Computed values

DFT (r2SCAN) predicts that Ag2SiSeTe2 [Cmc2_1, orthorhombic] (biaxial ε∥ = +0.8%, (100) plane) has a directionally averaged hole effective mass (harmonic mean) of 0.599 mₑ, a strain energy of 0.691 meV per atom and an average in-plane stress (tensile positive) of 0.501 GPa.

MVS gives Ir3PtAl4 [P2/m] a R(589 nm) of 49.60 %, an index of refraction n for 589 nm light of 2.808, an optical extinction coefficient at a wavelength of 589 nm of 2.790, an index of refraction n for 193 nm light of 2.184 and an optical extinction coefficient at a wavelength of 193 nm of 1.766.

PET-MAD-S 1.6+D3(BJ) (machine-learned potential) predicts that CdZn3Se3Te [Imm2, orthorhombic] has a volume of 25 Å^3/atom.

hybrid DFT (HSE06) predicts that Li3LaAs2 [P-3m1] has a strong-absorption onset (α = 10 μm⁻¹) of 1.630 eV, a R(589 nm) of 35.36 %, an index of refraction n for 589 nm light of 3.680, an optical extinction coefficient at a wavelength of 589 nm of 0.933, an index of refraction n for 193 nm light of 1.630 and an optical extinction coefficient at a wavelength of 193 nm of 2.313.

PET-OMat-S (machine-learned potential) predicts that Eu6FeCoC8 [P-1, triclinic] (remark: without LO-TO splitting) has a highest optical phonon frequency at Γ of 1540 cm^-1.

hybrid DFT (HSE06) predicts that Sr3Ge2O7 [I4/mmm] has a calculated Eg^dir of 3.887 eV.

PBEsol+SOC predicts that FePb [P6/mmm] (spins parallel) has a net magnetic moment μ of 1.1 μB/atom.

DFT-PBEsol predicts that SnPbGe2 [Pmc2_1, orthorhombic] has an enthalpy of formation of 0.2 eV/atom.